LDA gives an SnS-type monolayer of SiS (relaxed from a polar start) (remark: not checked against measurements; another form is lower than the polar one) a lattice constant along the armchair direction of 4.461 Å, a length of the zigzag lattice vector of 3.301 Å, a vertical centre-to-centre distance between the highest and lowest atoms of 2.45 Å and an off-centre shift of the cations in the armchair direction of 0.678 Å.
r2SCAN on r2SCAN+rVV10 geometries gives the reaction Ta-O + H2S → Ta-SH + H-O of one molecule with one Ta-O bond in amorphous Ta2O5 (mean over 3 typical bonds) (remark: the same calculation in r2SCAN+rVV10 missed its lab check on reaction energies; a learned potential made the glass; the search is unsure in glasses with a metal; many such bonds gave no path; at some sites the attacked bond doesn't fully break) an E(product) − E(empty glass) − E(free molecule) of 1.73 eV.
r2SCAN+rVV10 predicts that a C atom (bonded to H and 2 C; one of 4 alike) of intact adsorbed benzotriazole on bare monoclinic HfO2(-111) (coverage 0.76 per nm²) (remark: at best metastable, as a reacted form is lower) has a r(C-H) of 1.08 Å, a shortest C–C bond of 1.38 Å, a largest bond length d(C–C) of 1.40 Å and a vertical position with respect to the top non-H surface atom prior to adsorption of 2.1 Å.
HSE06 predicts that the Si_Ga–Si_Ga pair in gallium phosphide (GaP) (charge +1, spin 1/2, about C2v symmetry, nucleus: Ga with 4 P at 2.36 to 2.37 Å, 6.69 Å from the atom with the most spin, mean of 2 alike) (remark: the isotropic part lacks core polarization) has a smallest-magnitude principal value of the ⁶⁹Ga hyperfine tensor of 8.34 MHz, a ⁶⁹Ga A-tensor eigenvalue of intermediate magnitude of 8.36 MHz and a largest-magnitude principal value of the ⁶⁹Ga hyperfine tensor of 8.92 MHz.